| compound | symmetry | system | theory | remark | result |
|---|---|---|---|---|---|
| (110)-oriented ordered Sr1.5Ca0.5Zn surface | P4mm | 10.9 Å thick film | r2SCAN | - | vacuum work function 2.75 eV |
| Ti3VC2P2 | P3m1 | - | WC | doubtful: it includes the strain energy of another functional's geometry | formation energy -1.07 eV/atom |
| (101)-oriented RhSn2 surface | I4/mcm | 4.2 Å thick film | HSE06 | doubtful: it includes the strain energy of another functional's geometry | E_surf 0.92 J/m² |
| (010)-oriented Na3ErCl6 surface | P21/c | 3.6 Å thick film | HISS | - | CBM depth below vacuum 3.84 eV |